First-principles data

The (110) facet of Pb₅SnS₆ (space group No. 10) (slab thickness = 3.6 Å) was studied in r²SCAN, where its surface formation energy equals 0.49 J/m^2.

Within HSEsol, the (101) surface of YCoSb2 (space group P4/nmm) (7.8 Å film) (remark: doubtful: it includes the strain energy of another functional's geometry) is found to have a surface formation energy of 0.93 J/m^2.

Within GGA-PBEsol, the (11-20) surface of RbTlZn2Sb2 (space group P-3m1) (6.8 Å film) is found to have a surface formation energy of 0.44 J/m^2.

Within GGA-PBEsol, the (010) facet of Cd₂HgS₂Se (space group No. 44) (slab thickness = 6.3 Å) is found to have a surface formation energy of 0.36 J/m^2.

Within Stillinger-Weber (force field), the (010) facet of ordered Cd₀.₅Zn₀.₅S (space group No. 26) (slab thickness = 13.8 Å) is found to have a surface formation energy of 0.84 J/m^2.

The (010) facet of MgPdGa (space group No. 62) (slab thickness = 4.2 Å) was studied in HSE (remark: doubtful: it includes the strain energy of another functional's geometry), where its surface formation energy equals 1.13 J/m^2.

The (110) facet of IrRhZnSi (space group No. 216) (slab thickness = 8.4 Å) was studied in r²SCAN, where its surface formation energy equals 1.39 J/m^2.

The (101) facet of MoSi2-type OsAl₂ (slab thickness = 8.9 Å) was studied in HSE12 (remark: doubtful: it includes the strain energy of another functional's geometry), where its surface formation energy equals 2.95 J/m^2.

Within r²SCAN, the (100) facet of La₃Ir (space group No. 62) (slab thickness = 11.0 Å) is found to have a surface formation energy of 0.98 J/m^2.

The (001) facet of Ag₈In (space group No. 139) (slab thickness = 4.1 Å) was studied in GGA-PBEsol, where its surface formation energy equals 1.07 J/m^2.

The (010) facet of Ag₅BiTe₆ (space group No. 12) (slab thickness = 12.4 Å) was studied in GGA-PBEsol, where its surface formation energy equals 0.50 J/m^2.

The (100) facet of ScRuPtSn (space group No. 119) (slab thickness = 6.4 Å) was studied in GGA-PBEsol, where its surface formation energy equals 1.78 J/m^2.

Within PET-OMat-S (machine-learned potential), the (100) surface of NiAu5 (space group C2/m) (17.5 Å film) is found to have a surface formation energy of 0.81 J/m^2.

The (110) facet of Nb₅Se₄ (space group No. 87) (slab thickness = 7.0 Å) was studied in HSE (remark: doubtful: it includes the strain energy of another functional's geometry), where its surface formation energy equals 0.75 J/m^2.

Within r²SCAN, the (100) facet of BaPtGe₃ (space group No. 107) (slab thickness = 4.6 Å) is found to have a surface formation energy of 0.75 J/m^2.

The (112̄0) facet of ordered Hf₁.₅Zr₀.₅CSn (space group No. 156) (slab thickness = 6.6 Å) was studied in r²SCAN, where its surface formation energy equals 2.13 J/m^2.

Within DFT-LDA, the (110) facet of Zn₃Al (space group No. 123) (slab thickness = 7.8 Å) (remark: doubtful: it includes the strain energy of another functional's geometry) is found to have a surface formation energy of 1.17 J/m^2.

The (110) surface of Rb2RhCo2S4 (space group Fmmm) (4.9 Å film) was studied in r2SCAN+rVV10 (remark: doubtful: it includes the strain energy of another functional's geometry), where its surface formation energy equals 0.83 J/m^2.

Within HISS, the (010) facet of Pd₄Ni₂Ge₂Si (space group No. 38) (slab thickness = 16.3 Å) (remark: doubtful: it includes the strain energy of another functional's geometry) is found to have a surface formation energy of 1.75 J/m^2.

Within mBEEF, the (110) facet of RhPtNi₂ (space group No. 99) (slab thickness = 7.5 Å) (remark: doubtful: it includes the strain energy of another functional's geometry) is found to have a surface formation energy of 2.07 J/m^2.

The (101̄0) facet of PdNi₂Au₃Sn₆ (space group No. 164) (slab thickness = 7.1 Å) was studied in r²SCAN, where its surface formation energy equals 0.89 J/m^2.

Within HSE, the (112̄0) facet of Ti₃WRu₄ (space group No. 166) (slab thickness = 8.6 Å) (remark: doubtful: it includes the strain energy of another functional's geometry) is found to have a surface formation energy of 2.51 J/m^2.

Within HSE, the (010) facet of Ag₂AsSe₃ (space group No. 44) (slab thickness = 12.0 Å) (remark: doubtful: it includes the strain energy of another functional's geometry) is found to have a surface formation energy of 0.17 J/m^2.

Within HSE, the (100) facet of ScCo₄Sb₂ (space group No. 136) (slab thickness = 7.3 Å) (remark: doubtful: it includes the strain energy of another functional's geometry) is found to have a surface formation energy of 0.91 J/m^2.

Within r²SCAN, the (100) facet of V₈Cr (space group No. 139) (slab thickness = 13.3 Å) is found to have a surface formation energy of 2.60 J/m^2.

The (11-20) surface of NaRhSe2 (space group R-3m) (3.8 Å film) was studied in GGA-PBEsol, where its surface formation energy equals 0.69 J/m^2.

Within WC, the (11-20) surface of Hg3S2Se (space group P3m1) (8.4 Å film) (remark: doubtful: it includes the strain energy of another functional's geometry) is found to have a surface formation energy of 0.29 J/m^2.

Within vdW-DF2, the (001) surface of Ag2In (space group I41/amd) (12.6 Å film) (remark: doubtful: it includes the strain energy of another functional's geometry) is found to have a surface formation energy of 0.22 J/m^2.

The (010) facet of Rb₂LiVS₄ (space group No. 70) (slab thickness = 13.0 Å) was studied in r²SCAN, where its surface formation energy equals 0.24 J/m^2.

Within r2SCAN+SOC, the (112̄0) facet of YAgSe₂ (space group No. 164) (slab thickness = 4.0 Å) (remark: doubtful: it includes the strain energy of another functional's geometry) is found to have a surface formation energy of 0.44 J/m^2.

The (101) facet of La₃Zn₂ (space group No. 139) (slab thickness = 7.3 Å) was studied in r2SCAN+rVV10, where its surface formation energy equals 1.13 J/m^2.

The (101̄0) facet of HfMoSi (space group No. 189) (slab thickness = 12.1 Å) was studied in r2SCAN+SOC (remark: doubtful: it includes the strain energy of another functional's geometry), where its surface formation energy equals 2.49 J/m^2.